Calculated properties

a-InGaZnO4 at a low density of 5.24 g/cm³, Ga atom (with a share of the trapped electrons; neighbours O at 1.87, 1.90 and 1.92 Å; nearest metal Zn at 2.51 Å; 1.81 Å from the defect) at an O vacancy (charge 0; the missing O was bonded to 1 In, 1 Ga and 1 Zn; nearest metals Zn at 1.6 Å, Ga at 1.8 Å, In at 2.5 Å, Zn at 2.6 Å and In at 3.1 Å) by LAK on r2SCAN geometries (remark: such values missed their lab check; a learned potential made the glass) -> ⁷¹Ga quadrupole coupling constant (C_Q) -14.6 MHz, electric field gradient asymmetry parameter 0.55